hexagonal TaCrN2 in #174
functional: PW91
DOS near EF (about ±0.4 eV): 0.475 states/eV per atom
spin polarization P close to the Fermi level: 63.54 %
maximum spin magnetic moment on a single atom: 1.655 Bohr magnetons

orthorhombic Pb3HfTi2O9 in #65, under an applied pressure of 6 GPa
functional: DFT (PBEsol)
average volume per atom: 12.3 Å3/atom